Computed values

* InLaPd2 (R-3m, no. 166): GGA-PBEsol formation energy -0.8 eV per atom